DFT results

Compound, Case, Theory, Remark, Result
amorphous WO3 with 4.1 OH/nm² (model of the native oxide on W), "reaction Mo(cht)(CO)3 → Mo(cht)(CO)2* + CO (Mo(cht)(CO)3 = tricarbonyl(cycloheptatriene)molybdenum), supercell area 1.46 nm², p_gas = 10 Pa", transition-state theory on rev-vdW-DF2//r2SCAN+rVV10, this method missed its lab check on sticking probabilities; a structure isn't fully relaxed; one patch of a glass that a learned potential made; the path was followed in a higher electronic state, "Ea(from adsorbed state, 250 °C) in the Arrhenius rate law 1.73 eV; log10(k/s⁻¹) from the adsorbed state at 250 °C -3.0; log10 of the back-reaction rate constant in s⁻¹ at 250 °C 9.2; log10 γ (γ = reaction probability per collision) at 250 °C -14.6"
clean TiN(100), "reaction MoO2Cl2 → MoO2Cl2* (between the inhibitors) at a full inhibitor layer of p-toluidine (bound by toluidine → C7H8N* + ½ H2; 5.6 per nm²), less one molecule per cell,, supercell area 1.78 nm², p_gas = 10 Pa", transition-state theory on rev-vdW-DF2//r2SCAN+rVV10, "not checked against measurements; from a constrained structure, not a true saddle; the top may be a constrained point on the way into the layer; with estimated vibrations", "Ea(from adsorbed state, 400 °C) in the Arrhenius rate law 1.56 eV; log10(k/s⁻¹) from the adsorbed state at 400 °C -0.8; log10 of the back-reaction rate constant in s⁻¹ at 400 °C -12.0; log10 γ (γ = reaction probability per collision) at 400 °C -14.7"
a-Ta2O5 (4.7 OH/nm²), "reaction Ru(PhEt)(Et-chd) → RuC8H12* + C8H10* (and then C8H10 leaves to the gas; Ru(PhEt)(Et-chd) = (1-ethyl-1,4-cyclohexadiene)(ethylbenzene)ruthenium), supercell area 1.27 nm², p_gas = 10 Pa", transition-state theory on optB88-vdW//r2SCAN+rVV10, r2SCAN+rVV10 missed its lab check on sticking probabilities; a lower path may exist; crowded by its periodic images; one patch of a glass that a learned potential made; the saddle may be that of another motion; the slab has a lower form, "Ea(from adsorbed state, 250 °C) in the Arrhenius rate law 1.67 eV; log10(k/s⁻¹) from the adsorbed state at 250 °C -2.5; log10 of the back-reaction rate constant in s⁻¹ at 250 °C 6.5; log10 γ (γ = reaction probability per collision) at 250 °C -6.3"
bare copper(100), "reaction Ru(EtCp)2 → C14H17Ru* + H* (by C-H scission; Ru(EtCp)2 = bis(ethylcyclopentadienyl)ruthenium) at a full inhibitor layer of aniline (bound by aniline → C6H6N* + ½ H2; 3.9 per nm²), supercell area 1.01 nm², p_gas = 10 Pa", transition-state theory on optB88-vdW//r2SCAN+rVV10, not checked against measurements; crowded by its periodic images; with estimated vibrations, "Ea(from adsorbed state, 250 °C) in the Arrhenius rate law 2.75 eV; log10(k/s⁻¹) from the adsorbed state at 250 °C -12.8"
a-SiO2 (4.1 OH/nm²), "reaction [C8H18O3P]* + Ru(tmm)(CO)3 → [C8H18O3P]Ru(tmm)(CO)2* + CO (Ru(tmm)(CO)3 = tricarbonyl(trimethylenemethane)ruthenium) at a full inhibitor layer of octylphosphonic acid (bound by OctPO3H2 + OH* → PC8H18O3* + H2O; 4.1 per nm²), supercell area 1.45 nm², p_gas = 10 Pa", transition-state theory on ωB97M-V//r2SCAN+rVV10, "not checked against measurements; from a constrained structure, not a true saddle; one patch of a glass that a learned potential made; the slab has a lower form; with estimated vibrations", "Ea(from adsorbed state, 250 °C) in the Arrhenius rate law 4.38 eV; log10(k/s⁻¹) from the adsorbed state at 250 °C -30.2; log10 γ (γ = reaction probability per collision) at 250 °C -42.5"
a-Al2O3 (7.2 OH/nm²), "reaction O-H* + InMe3 → O-InMe2* + CH4 (InMe3 = trimethylindium) at a full inhibitor layer of aniline (bound by aniline + OH* → C6H6N* + H2O; 4.5 per nm²), supercell area 1.11 nm², p_gas = 10 Pa", transition-state theory on ωB97M-V//r2SCAN+rVV10, not checked against measurements; one patch of a glass that a learned potential made; the slab has a lower form; with estimated vibrations, "Ea(from adsorbed state, 250 °C) in the Arrhenius rate law 1.30 eV; log10(k/s⁻¹) from the adsorbed state at 250 °C -3.5; log10 of the back-reaction rate constant in s⁻¹ at 250 °C 1.7; log10 γ (γ = reaction probability per collision) at 250 °C -15.6"
4H-SiC(0001):H (one Si–H bond per topmost Si), "reaction Si-H* + HfCp(NMe2)3 → Si-Hf(C5H5)(NMe2)2* + HNMe2 (HfCp(NMe2)3 = (cyclopentadienyl)tris(dimethylamido)hafnium), supercell area 0.98 nm², p_gas = 10 Pa", transition-state theory on rev-vdW-DF2//r2SCAN+rVV10, "this method missed its lab check on sticking probabilities; from a constrained structure, not a true saddle; on the hexagonally stacked one of this polytype's two terraces; with estimated vibrations", "Ea(from adsorbed state, 250 °C) in the Arrhenius rate law 1.78 eV; log10(k/s⁻¹) from the adsorbed state at 250 °C -6.7; log10 γ (γ = reaction probability per collision) at 250 °C -20.8"
bare ruthenium(10-10), "reaction MoO2Cl2 → MoO2Cl* + Cl* at a full inhibitor layer of (dimethylamino)trimethylsilane (bound by SiMe3(NMe2) → SiC5H14N* + ½ H2; 2.2 per nm²), supercell area 0.92 nm², p_gas = 10 Pa", transition-state theory on r2SCAN+rVV10, not checked against measurements; r2SCAN+rVV10's magnetism here may be an artefact; with estimated vibrations, "Ea(from adsorbed state, 400 °C) in the Arrhenius rate law 0.34 eV; log10(A / s⁻¹) for the reaction from the adsorbed state at 400 °C 13.2; log10(k/s⁻¹) from the adsorbed state at 400 °C 10.7; log10 of the back-reaction rate constant in s⁻¹ at 400 °C 10.6; log10 of the forward rate per site in s⁻¹ at 400 °C, ignoring the reverse reaction 4.2"
bare W(110), "reaction Hf(NMe2)4 → C8H23HfN4* + H* (by C-H scission; Hf(NMe2)4 = tetrakis(dimethylamido)hafnium) at a full inhibitor layer of phenylphosphonic acid (bound by PhPO3H2 → PC6H6O3* + ½ H2; 2.0 per nm²), less one molecule per cell,, 1.48 nm² cell, gas at 10 Pa", transition-state theory on r2SCAN+rVV10, not checked against measurements; with estimated vibrations, "Ea(from adsorbed state, 250 °C) in the Arrhenius rate law 0.31 eV; log10(A / s⁻¹) for the reaction from the adsorbed state at 250 °C 13.1; log10(k/s⁻¹) from the adsorbed state at 250 °C 10.1; log10 of the back-reaction rate constant in s⁻¹ at 250 °C 6.3; log10 γ (γ = reaction probability per collision) at 250 °C 0.0"
"amorphous MoO3, OH coverage 4.1 nm⁻² (native MoOx model)", "reaction C2H5O* + H2 → EtOH + H* at a full inhibitor layer of ethanol (bound by EtOH + OH* → C2H5O* + H2O; 3.4 per nm²), supercell area 1.46 nm², p_gas = 10 Pa", transition-state theory on HSE06-D3(BJ)//r2SCAN+rVV10, r2SCAN+rVV10 missed its lab check on layers' densities and losses; one patch of a glass that a learned potential made, "Ea(from adsorbed state, 250 °C) in the Arrhenius rate law 1.65 eV; log10(k/s⁻¹) from the adsorbed state at 250 °C -4.9; log10 of the back-reaction rate constant in s⁻¹ at 250 °C 12.6; log10 γ (γ = reaction probability per collision) at 250 °C -18.3"
amorphous HfO2 with 6.7 F per nm², "reaction MoO2Cl2 → MoO2Cl* + Cl* (with one of the surface's O pulled off it and onto the Mo in the product's settled form), 1.19 nm² cell, gas at 10 Pa", transition-state theory on rev-vdW-DF2//r2SCAN+rVV10, this method missed its lab check on sticking probabilities; includes a rearrangement of the surface; one patch of a glass that a learned potential made; the slab has a lower form, "Ea(from adsorbed state, 250 °C) in the Arrhenius rate law 0.59 eV; log10(k/s⁻¹) from the adsorbed state at 250 °C 7.2; log10 of the forward rate per site in s⁻¹ at 250 °C, ignoring the reverse reaction 3.3"
"Cu2O(100) with 5.6 bridging OH per nm² (a model of copper's native oxide), carrying the product of O-H* + Mo(NMe2)4 → O-Mo(NMe2)3* + HNMe2", "reaction Mo(NMe2)3* + H2 → MoH(NMe2)2* + HNMe2, supercell area 1.43 nm², p_gas = 10 Pa", transition-state theory on optB88-vdW//r2SCAN+rVV10, not checked against measurements; its electronic state is in doubt, "Ea(from adsorbed state, 250 °C) in the Arrhenius rate law 1.05 eV; log10(k/s⁻¹) from the adsorbed state at 250 °C 0.0; log10 of the back-reaction rate constant in s⁻¹ at 250 °C 5.3; log10 γ (γ = reaction probability per collision) at 250 °C -13.7"
"Si0.5Ge0.5(100)-(2×1), with one Cl on each dimer atom", "reaction SiCl4 → SiCl3* + Cl* (opening one of the surface's Si-Ge bonds), 1.22 nm² cell, gas at 10 Pa", transition-state theory on rev-vdW-DF2//r2SCAN+rVV10, this method missed its lab check on sticking probabilities; one random arrangement of the alloy, "Ea(from adsorbed state, 250 °C) in the Arrhenius rate law 2.81 eV; log10(k/s⁻¹) from the adsorbed state at 250 °C -14.9; log10 of the back-reaction rate constant in s⁻¹ at 250 °C 1.1; log10 of the forward rate per site in s⁻¹ at 250 °C, ignoring the reverse reaction -24.9"
"wurtzite CoO(0001) with 5.7 bridging OH per nm² (a model of cobalt's native oxide), carrying the product of Mo(CO)6 → Mo(CO)5* + CO", "reaction Mo(CO)5* + H2 → Mo(CO)5(H2) (which leaves the surface), supercell area 1.40 nm², p_gas = 10 Pa", transition-state theory on r2SCAN+rVV10, not checked against measurements, "Ea(from adsorbed state, 250 °C) in the Arrhenius rate law 0.81 eV; log10(A / s⁻¹) for the reaction from the adsorbed state at 250 °C 11.6; log10(k/s⁻¹) from the adsorbed state at 250 °C 3.8; log10 of the back-reaction rate constant in s⁻¹ at 250 °C 9.7; log10 γ (γ = reaction probability per collision) at 250 °C -9.0"
"model ruthenium native oxide, disordered RuO2 on Ru(0001), OH density 3.8 per nm²", "reaction C4H9S* + H2O → BuSH + OH* at a full inhibitor layer of butanethiol (bound by BuSH + OH* → C4H9S* + H2O; 3.8 per nm²), supercell area 1.57 nm², p_gas = 10 Pa", transition-state theory on rev-vdW-DF2//r2SCAN+rVV10, r2SCAN+rVV10 missed its lab check on layers' densities and losses; a higher saddle may lie on the way; a structure isn't fully relaxed; its electronic state is in doubt; one patch of a glass that a learned potential made, "Ea(from adsorbed state, 250 °C) in the Arrhenius rate law 1.82 eV; log10(k/s⁻¹) from the adsorbed state at 250 °C -3.4; log10 γ (γ = reaction probability per collision) at 250 °C -14.5"
"bare cubic TaN(100), distorted", "reaction C4H10O3P* + H2O → BuPO3H2 + OH* at a full inhibitor layer of butylphosphonic acid (bound by BuPO3H2 → PC4H10O3* + ½ H2; 5.2 per nm²), 1.54 nm² cell, gas at 10 Pa", transition-state theory on r2SCAN+rVV10, this method missed its lab check on layers' densities and losses; the ideal slab's distortion is peculiar to this cell; the reference surface relaxed to a lower form, "Ea(from adsorbed state, 250 °C) in the Arrhenius rate law 0.25 eV; log10(A / s⁻¹) for the reaction from the adsorbed state at 250 °C 8.9; log10(k/s⁻¹) from the adsorbed state at 250 °C 6.5; log10 γ (γ = reaction probability per collision) at 250 °C -19.8"
amorphous Si3N4 with 4.3×10¹⁴ cm⁻² NH2 and 4.3×10¹⁴ cm⁻² NH, "reaction [C8H17O3P]H* + HfCp(NMe2)3 → [C8H17O3P]Hf(C5H5)(NMe2)2* + HNMe2 (HfCp(NMe2)3 = (cyclopentadienyl)tris(dimethylamido)hafnium) at a full inhibitor layer of octylphosphonic acid (bound by OctPO3H2 + NH2* → PC8H18O3* + NH3; 4.3 per nm²), less one molecule per cell,, supercell area 1.16 nm², p_gas = 10 Pa", transition-state theory on r2SCAN+rVV10, not checked against measurements; its edge-sharing tetrahedra may be unusually reactive; one patch of a glass that a learned potential made; the reference layer relaxed to a lower form; the slab has a lower form; with estimated vibrations, "Ea(from adsorbed state, 250 °C) in the Arrhenius rate law 1.58 eV; log10(A / s⁻¹) for the reaction from the adsorbed state at 250 °C 9.0; log10(k/s⁻¹) from the adsorbed state at 250 °C -6.2; log10 of the back-reaction rate constant in s⁻¹ at 250 °C -3.3; −kB d ln k_des/d(1/T) of the gaseous product at 250 °C 0.74 eV; lg(A/s⁻¹), desorption of the gaseous product, T = 250 °C 18.3"
GaN(0001) with θ(OH) = 0.75 and θ(H2O) = 0.25 per top-layer Ga atom, "reaction O-H* + HfCl4 → O-HfCl3* + HCl, supercell area 1.05 nm², p_gas = 10 Pa", transition-state theory on ωB97M-V//r2SCAN+rVV10, r2SCAN+rVV10 missed its lab check on sticking probabilities; a lower path may exist; includes a surface proton's move; other bonds change too; the polar slab has an unscreened field; the slab has a lower form, "Ea(from adsorbed state, 250 °C) in the Arrhenius rate law 0.26 eV; log10(k/s⁻¹) from the adsorbed state at 250 °C 9.9"
bare Co(0001), "reaction Ru(tmm)(CO)3 → Ru(tmm)(CO)2* + CO* (Ru(tmm)(CO)3 = tricarbonyl(trimethylenemethane)ruthenium) at a full inhibitor layer of (dimethylamino)trimethylsilane (bound by SiMe3(NMe2) → SiC5H14N* + ½ H2; 2.0 per nm²), 1.47 nm² cell, gas at 10 Pa", transition-state theory on optB88-vdW//r2SCAN+rVV10, "not checked against measurements; from a constrained structure, not a true saddle; the inhibitors move aside, over an unknown barrier; the top may be a constrained point on the way into the layer; with estimated vibrations", "Ea(from adsorbed state, 250 °C) in the Arrhenius rate law 0.31 eV; log10(k/s⁻¹) from the adsorbed state at 250 °C 9.9; log10 of the back-reaction rate constant in s⁻¹ at 250 °C -1.3; log10 of the forward rate per site in s⁻¹ at 250 °C, ignoring the reverse reaction 3.5"
molybdenum (110) surface with an ordered (2×1) oxygen adlayer in three-fold hollows at half-monolayer coverage, "reaction [C4H9S]* + MoO2Cl2 → Cl* + [C4H9S]MoO2Cl at a full inhibitor layer of butanethiol (bound by BuSH → C4H9S* + ½ H2; 5.0 per nm²), supercell area 1.82 nm², p_gas = 10 Pa", transition-state theory on optB88-vdW//r2SCAN+rVV10, "not checked against measurements; from a constrained structure, not a true saddle; the top may be a constrained point on the way into the layer; with estimated vibrations", "Ea(from adsorbed state, 400 °C) in the Arrhenius rate law 1.54 eV; log10(k/s⁻¹) from the adsorbed state at 400 °C 0.6; log10 of the back-reaction rate constant in s⁻¹ at 400 °C 12.9; log10 γ (γ = reaction probability per collision) at 400 °C -11.0"
clean (001) surface of C54-type TiSi2, "reaction [C2H6N]* + Ru(tmm)(CO)3 → [C2H6N]Ru(tmm)(CO)2* + CO (Ru(tmm)(CO)3 = tricarbonyl(trimethylenemethane)ruthenium) at a full inhibitor layer of bis(dimethylamino)dimethylsilane (bound by SiMe2(NMe2)2 → SiC4H12N* + C2H6N*; 1.3 per nm²), supercell area 1.57 nm², p_gas = 10 Pa", transition-state theory on r2SCAN+rVV10, "not checked against measurements; a higher saddle may lie on the way; from a constrained structure, not a true saddle; the constraint may raise the top; the slab has a lower form; the true top may be higher; with estimated vibrations", "Ea(from adsorbed state, 250 °C) in the Arrhenius rate law 4.14 eV; log10(k/s⁻¹) from the adsorbed state at 250 °C -26.8"
"Si(100)-(2×1), with one NH2 and one H on each dimer, and every NH2 on the same side of the row", "reaction N-H* + Hf(MeCp)2Me(OMe) → N-Hf(MeCp)2(OMe)* + CH4 (Hf(MeCp)2Me(OMe) = methoxo(methyl)bis(methylcyclopentadienyl)hafnium), 1.18 nm² cell, gas at 10 Pa", transition-state theory on ωB97M-V//r2SCAN+rVV10, r2SCAN+rVV10 missed its lab check on sticking probabilities; crowded by its periodic images, "Ea(from adsorbed state, 250 °C) in the Arrhenius rate law 1.12 eV; log10(k/s⁻¹) from the adsorbed state at 250 °C 0.7"
"hydroxylated monoclinic ZrO2(-111), with 4.5 bridging OH per nm², carrying the product of Ru(C6H6)(chd) → Ru(C6H6)* + chd", "reaction Ru(C6H6)* + H2 → RuH(C6H6·H)*, supercell area 1.33 nm², p_gas = 10 Pa", transition-state theory on ωB97M-V//r2SCAN+rVV10, not checked against measurements; a lower path may exist; with estimated vibrations, "Ea(from adsorbed state, 250 °C) in the Arrhenius rate law 0.50 eV; log10(k/s⁻¹) from the adsorbed state at 250 °C 7.1; log10 of the forward rate per site in s⁻¹ at 250 °C, ignoring the reverse reaction -0.8"